We ran r²SCAN+rVV10 on SiH$_4$ on the bare MgO(100) surface (associative (non-dissociative) adsorption at 0.71 nm⁻²) and found that its shortest nonbonded distance from adsorbate H to surface Mg is 2.42 Å and its largest change in Si-H bond length on adsorption is 0.006 Å.